DFT results

| compound | symmetry | theory | E$_{latt}$ from CCSD(T) [kJ mol⁻¹] |
|---|---|---|---|
| CS2 | Cmce | CCSD(T) on pairs of molecules (with Hartree-Fock, MP2 and D4 for the rest) | 41.9 |